With PBEsol, we obtain for a free-standing (0001) slab, 0.79 nm thick, of Co (P63/mmc) (4 atomic planes, ordered array of 9.6 N adatoms per nm² on the upper surface) (remark: not checked against measurements) an adsorption energy per N atom relative to ½ N2 (negative = bound, no ZPE) of -0.30 eV.